Calculated properties

DFT-PBEsol run on Cu₂CdSnO₄ (space group P312, #149), neutral Cu-site vacancy, supercell of 24 atoms finished: average displacement of first-nearest-neighbor atoms away from the defect site = 0.083 Å, maximum host-atom displacement = 0.145 Å
DFT-PBEsol run on ordered CdSe₀.₅Te₀.₅ (space group P-4m2, #115), neutral Se-site vacancy, supercell of 32 atoms finished: average displacement of first-nearest-neighbor atoms away from the defect site = -0.282 Å, maximum host-atom displacement = 0.784 Å
DFT-r2SCAN run on RbZn₄As₃ (space group P4/mmm, #123), neutral As on the Zn site, supercell of 32 atoms finished: average displacement of first-nearest-neighbor atoms away from the defect site = 0.064 Å, maximum host-atom displacement = 0.190 Å
DFT-PBE run on WS3 (space group P4/ncc), neutral S-on-W antisite, 32-atom cell finished: average displacement of first-nearest-neighbor atoms away from the defect site = 0.177 Å, maximum host-atom displacement = 0.418 Å
DFT-PBE run on ordered In₀.₅Ga₀.₅N (space group R3m, #160), neutral In-site vacancy, supercell of 28 atoms finished: average displacement of first-nearest-neighbor atoms away from the defect site = 0.078 Å, maximum host-atom displacement = 0.217 Å
DFT-r2SCAN run on InGa₂SbBi₂ (space group P3m1, #156), neutral Sb-site vacancy, supercell of 24 atoms finished: average displacement of first-nearest-neighbor atoms away from the defect site = -0.348 Å, maximum host-atom displacement = 0.813 Å
DFT-PBE run on Sc₃TiN₄ (space group Pm-3m, #221), neutral Ti on the Sc site, supercell of 32 atoms finished: average displacement of first-nearest-neighbor atoms away from the defect site = -0.056 Å, maximum host-atom displacement = 0.068 Å
DFT-PBE run on MgCl₂ (space group P4₂/mnm, #136), neutral Cl-site vacancy, 24-atom supercell at -1% (001) epitaxial strain finished: average displacement of first-nearest-neighbor atoms away from the defect site = -0.059 Å, maximum host-atom displacement = 0.112 Å
DFT-PBEsol run on K₃ZnH₅ (space group I4/mcm, #140), neutral Zn-site vacancy, supercell of 36 atoms finished: average displacement of first-nearest-neighbor atoms away from the defect site = -0.643 Å, maximum host-atom displacement = 0.899 Å
DFT (LDA) run on ordered CuCl₀.₅Br₀.₅ (space group P2₁3, #198), neutral Cu-site vacancy (next to 1 Br, 3 Cl and 1 Cu), supercell of 32 atoms finished: average displacement of first-nearest-neighbor atoms away from the defect site = 0.108 Å, maximum host-atom displacement = 0.257 Å
DFT-PBE run on ε-Ag₃Sn, neutral Ag on the Sn site, supercell of 32 atoms finished: average displacement of first-nearest-neighbor atoms away from the defect site = -0.044 Å, maximum host-atom displacement = 0.060 Å
DFT-PBEsol run on InGa₂SbAs₂ (space group P3m1, #156), neutral Sb-site vacancy, supercell of 24 atoms finished: average displacement of first-nearest-neighbor atoms away from the defect site = -0.192 Å, maximum host-atom displacement = 0.373 Å
DFT (LDA) run on Fe₂Ni (space group I4/mmm, #139), neutral Fe-site vacancy, 27-atom supercell at -0.5% (001) epitaxial strain finished: average displacement of first-nearest-neighbor atoms away from the defect site = -0.032 Å, maximum host-atom displacement = 0.106 Å
DFT-PBEsol run on TaWC (space group P3m1, #156), neutral W on the Ta site, supercell of 27 atoms finished: average displacement of first-nearest-neighbor atoms away from the defect site = 0.001 Å, maximum host-atom displacement = 0.017 Å
DFT-PBE run on hexagonal diamond Si (space group P63/mmc), neutral Si vacancy, 36-atom cell finished: average displacement of first-nearest-neighbor atoms away from the defect site = -0.134 Å, maximum host-atom displacement = 0.246 Å
DFT-PBEsol run on ZrNbW2N4 (space group Pmm2), neutral N vacancy (next to 2 Nb, 3 W and 1 Zr), 32-atom cell finished: average displacement of first-nearest-neighbor atoms away from the defect site = -0.042 Å, maximum host-atom displacement = 0.080 Å
DFT-r2SCAN run on MgY (space group P-6m2, #187), neutral Y-site vacancy (next to 3 Mg and 9 Y), supercell of 24 atoms finished: average displacement of first-nearest-neighbor atoms away from the defect site = -0.015 Å, maximum host-atom displacement = 1.034 Å
DFT (LDA) run on Ta3Sn (space group Pm-3n), neutral Ta-on-Sn antisite, 32-atom cell finished: average displacement of first-nearest-neighbor atoms away from the defect site = -0.032 Å, maximum host-atom displacement = 0.032 Å
DFT-PBE run on InGaZnO₄ (space group R3m, #160), neutral O-site vacancy (next to 1 Ga and 3 In), supercell of 28 atoms finished: average displacement of first-nearest-neighbor atoms away from the defect site = 0.009 Å, maximum host-atom displacement = 0.164 Å
DFT-PBE run on GeCSi₁₀ (space group P1, #1), neutral C-site vacancy, supercell of 48 atoms finished: average displacement of first-nearest-neighbor atoms away from the defect site = 0.046 Å, maximum host-atom displacement = 0.287 Å
DFT-PBEsol run on HfSiS (space group P4/nmm), neutral S vacancy, under -1% of biaxial strain in the (001) plane, 24-atom cell finished: average displacement of first-nearest-neighbor atoms away from the defect site = -0.020 Å, maximum host-atom displacement = 0.052 Å
DFT-r2SCAN run on ordered Ge₀.₂₅Si₀.₇₅O₂ (space group P2/m, #10), neutral O-site vacancy (site 2 of 4), supercell of 48 atoms finished: average displacement of first-nearest-neighbor atoms away from the defect site = -0.029 Å, maximum host-atom displacement = 0.193 Å
DFT-PBE run on Si7C (space group P-43m), neutral Si-on-C antisite, 32-atom cell finished: average displacement of first-nearest-neighbor atoms away from the defect site = 0.355 Å, maximum host-atom displacement = 0.355 Å
DFT-PBEsol run on ordered AlAs₀.₈₇₅Sb₀.₁₂₅ (space group C2, #5), neutral Al-site vacancy (site 2 of 4), supercell of 32 atoms finished: average displacement of first-nearest-neighbor atoms away from the defect site = -0.354 Å, maximum host-atom displacement = 0.832 Å
DFT-PBE run on ordered NaTa₀.₅Nb₀.₅O₃ (space group R3, #146), neutral Na-site vacancy (site 2 of 2), supercell of 40 atoms finished: average displacement of first-nearest-neighbor atoms away from the defect site = 0.089 Å, maximum host-atom displacement = 0.117 Å
DFT-r2SCAN run on MgZnO2 (space group C2/m), neutral Zn vacancy (site 1 of 2), 24-atom cell finished: average displacement of first-nearest-neighbor atoms away from the defect site = 0.110 Å, maximum host-atom displacement = 0.131 Å
rVV10 run on ordered SnSSe₀.₅Te₀.₅ (space group P1, #1), neutral Te-site vacancy (site 1 of 2), supercell of 24 atoms finished: average displacement of first-nearest-neighbor atoms away from the defect site = 0.004 Å, maximum host-atom displacement = 0.484 Å
DFT-PBEsol run on ScBi₂FeO₆ (space group R3, #146), neutral Bi-site vacancy (site 2 of 2), supercell of 30 atoms (remark: not the ground state; doubtful: the cell may not be fully relaxed) finished: average displacement of first-nearest-neighbor atoms away from the defect site = 0.354 Å, maximum host-atom displacement = 0.845 Å
DFT-r2SCAN run on Al4P3As (space group Pm), neutral Al-on-P antisite (site 1 of 3), 32-atom cell finished: average displacement of first-nearest-neighbor atoms away from the defect site = 0.171 Å, maximum host-atom displacement = 0.221 Å
DFT-PBEsol run on Mg₂TiGeO₆ (space group R3, #146), neutral Mg-site vacancy (site 2 of 2), supercell of 40 atoms finished: average displacement of first-nearest-neighbor atoms away from the defect site = 0.134 Å, maximum host-atom displacement = 0.190 Å
PBE+D3(BJ) run on tsumoite (BiTe), neutral Bi-site vacancy (site 1 of 3), supercell of 36 atoms finished: average displacement of first-nearest-neighbor atoms away from the defect site = -0.036 Å, maximum host-atom displacement = 0.212 Å
DFT-PBEsol run on B82-Zr2Al (space group P63/mmc), neutral Zr vacancy (11-fold site), 36-atom cell finished: average displacement of first-nearest-neighbor atoms away from the defect site = -0.078 Å, maximum host-atom displacement = 0.117 Å